When the reaction Sn(dmae)3* + F* → Sn vacancy + SnF(dmae)3(g) (dmae = 2-dimethylaminoethoxide) at a top Sn atom (originally bonded to 5 O and 1 F) on fluorinated rutile SnO$_{2}$ (110) facet with 9.3 × 10¹⁴ F atoms/cm² (1.29 nm^2 surface supercell) is calculated with ωB97M-V//r2SCAN+rVV10 (remark: not checked against measurements; a state may be metastable; crowded by its periodic images; sensitive to the slab's thickness), the energy required for desorption of the etch product is 4.45 eV.

When the reaction Zr(MeCp)* → Zr(cyclo[C(CH3)CHCCHCH])* + H* on Al-terminated D023-ZrAl3(110) is calculated with harmonic transition-state theory on r2SCAN+rVV10//rev-vdW-DF2 (remark: the same calculation in rev-vdW-DF2 missed its lab check on barriers), the log10(k$_{1}$/s⁻¹), forward step, T = 200 °C is -5.5, the log10(k$_{1}$/s⁻¹), forward step, T = 300 °C is -2.4, the log10(k$_{1}$/s⁻¹), forward step, T = 400 °C is -0.2 and the log10 k$_{b}$ (s⁻¹ per site, unit coverages) at 300 °C is 2.4.

We ran LAK on r2SCAN geometries on a Zn atom (bonded to 5 O; 3.82 Å from the defect) at an O vacancy (charge +2; the missing O was bonded to 2 In and 2 Zn; nearest metals In at 2.0 Å, In at 2.2 Å, Zn at 2.6 Å, Zn at 2.9 Å and Zn at 3.1 Å) in amorphous mixed oxide of indium, gallium and zinc in the atomic proportions 3:1:1 (remark: such values missed their lab check; a learned potential made the glass; includes a lasting rearrangement of the glass; the sign means little, as η is near 1) and found that its zinc-67 quadrupolar coupling C_Q is 14.3 MHz.

We ran r2SCAN ΔSCF on r2SCAN+rVV10 geometries on an O atom (in C11H10Co2O5; bonded to C, and to 3 Mo of the surface) of the adsorbed product of the step CCTBA → CO* + C11H10Co2O5* (CCTBA dissociates at its Co-C bond) on pristine molybdenum (110) substrate (adsorption density 0.89 nm⁻²) (remark: not checked against measurements; the product may have lower forms) and found that its ΔE$_{B}$(O 1s) + Φ(adsorbate-free surface), relative to gaseous Co2(CO)6(HC≡CtBu), O bonded to C is -2.99 eV, its initial-state part of the O 1s shift (relative to O bonded to C in gaseous CCTBA, after adding the adsorbate-free surface's work function) is 0.18 eV and its final-state (screening) part of the O 1s shift (relative to O bonded to C in gaseous CCTBA, after adding the adsorbate-free surface's work function) is -3.17 eV.